the gas-phase reaction Ir(Me-amd)(CO)2 + H2 → IrH(CO)2 + HMe-amd (Me-amd: N,N'-dimethylacetamidinato) was studied in r²SCAN-D4//PBE0-D3(BJ) (remark: not checked against measurements), where its reaction enthalpy at 298 K equals 173.2 kJ/mol.
Within B3LYP-D4/C-PCM with no outer waters, [Hf(C₃H₂O₄)(H₂O)₆]²⁺(aq) (square antiprismatic, singlet, ligand bound by 2 carboxyl O; ligand, in any protonation state: malonate) is found to have a O-H bond length of the most positive H of 0.973 Å, a zero-point energy of 536.0 kJ/mol and a coordination number of Hf of 8.
Al-for-Ti substitution in a monoclinic HfO₂(001) stack with Ti₃AlC(001) electrodes on both sides (in the electrode's outer plane at interface 1, at a site bonded to 4 Al + 1 C + 1 O, 7.5×10¹³ per cm²) was studied in LAK (remark: one site in one model; unstable Bader basins), where its Bader charge of the Al atom equals 1.62 e.
Within LAK ΔSCF on r²SCAN geometries, a Ga atom (neighbours O at 1.91, 1.93, 2.05, 2.10 and 2.12 Å; H at 1.76 Å; nearest metal Ga at 2.99 Å; 1.76 Å from the defect) at an O vacancy holding one H (charge -1; as H on metal; the missing O was bonded to 2 In and 1 Ga; nearest metals Zn at 1.5 Å, In at 1.9 Å, Zn at 2.1 Å, Zn at 2.6 Å and Ga at 3.0 Å) in a-InGaZnO₄ (cooling rate 270 K/ps) (remark: not checked against measurements; a learned potential made the glass; metals trap two of the electrons, and in HSE06 such forms are almost never as stable as charge +1; includes a lasting rearrangement of the glass; without the cell's charged background, about 0.2 eV higher per unit of positive charge) is found to have a core-level Ga 2p binding-energy shift (relative to its element's mean in the defect-free film) of 0.03 eV.
the aqueous cleavage of the Si-N bond of Si(NH2)F2-NHSiH3 (a cluster model of silicon nitride) by F⁻ (3 further explicit waters, etchant at 1 mol/L, associative path) was studied in DLPNO-CCSD(T)/CBS//B3LYP-D4 plus ωB97M-V/SMD solvation (remark: this method missed its lab check), where its Gibbs energy of the seventh transition state relative to the separated reactants (Si-N breaks, 25 °C) equals 20.5 kJ/mol and its Gibbs energy of the product complex relative to the separated reactants (25 °C) equals -46.8 kJ/mol.
Within HSE06-D3(BJ)//r²SCAN+rVV10 with a CCSD(T) cluster correction, the reaction SnCl2(g) + H* → SnHCl2* (insertion in a surface bond) at a surface Si atom on H-covered Si(001)-2×1 (2.36 nm² cell) (remark: not checked against measurements) is found to have an adsorption energy before reaction (negative if bound) of -0.68 eV and a reaction energy (from the separated reactants to the product) of -0.52 eV.
Within transition-state theory on r²SCAN+rVV10, the reaction O-H* + Si(nPr)(OMe)3 → O-Si(nPr)(OMe)2* + MeOH (Si(nPr)(OMe)3 = trimethoxy(propyl)silane) on a-SiO₂ slab with 4.1 surface OH per nm² (1.45 nm² cell, gas at 10 Pa) (remark: this method missed its lab check on sticking probabilities; one patch of a glass that a learned potential made; the slab has a lower form) is found to have a log10 of the net rate per site in s⁻¹, ignoring competing reactions (150 °C) of -4.2, a log10 of the net rate per site in s⁻¹, ignoring competing reactions (250 °C) of -4.2, a log10 of the net rate per site in s⁻¹, ignoring competing reactions (350 °C) of -4.2 and a log10 of the net rate per site in s⁻¹, ignoring competing reactions (450 °C) of -4.2.
Within r²SCAN+rVV10//rev-vdW-DF2, I adatom overlayer on Ru(0001) (1.02 nm² cell) is found to have a mean formation energy per adsorbate (1.0 per nm², against I2(g)) of -2.86 eV, a mean formation energy per adsorbate (2.0 per nm², against I2(g)) of -2.86 eV, a mean formation energy per adsorbate (2.9 per nm², against I2(g)) of -2.86 eV, a mean formation energy per adsorbate (3.9 per nm², against I2(g)) of -2.85 eV, a mean formation energy per adsorbate (4.9 per nm², against I2(g)) of -2.75 eV and a mean formation energy per adsorbate (5.9 per nm², against I2(g)) of -2.57 eV.